Calculated properties

r²SCAN+U with independent particles and HSE06's gap, where absorption reaches 1 per μm run on KCoO2 [I-42d], gap: HSE06, wavelength: 589, thickness: 500 finished: absorption onset (α = 1 μm⁻¹) = 2.79 eV
r²SCAN+rVV10 run on HgPt(CN)2 [Pmn21] finished: total magnetic moment per atom = 0.00 μB/atom
r²SCAN+rVV10 run on Mn2AsTe [I4/mmm] finished: theoretical density = 5.02 g/cm³, E_hull (compound itself excluded from the hull) = 106 meV/atom, cohesive energy Ec = 3.53 eV/atom
the learned potential PET-OMATPES, at its own relaxed structure and not DFT's run on Na2CoMnO4 [Imma] finished: MLIP-relaxed volume = 9.84 Å³ per atom, MLIP formation energy (MLIP-relaxed structures) = -1.772 eV/atom, machine-learned force field energy above the hull of competing phases at MLFF-optimised geometries = 61 meV/atom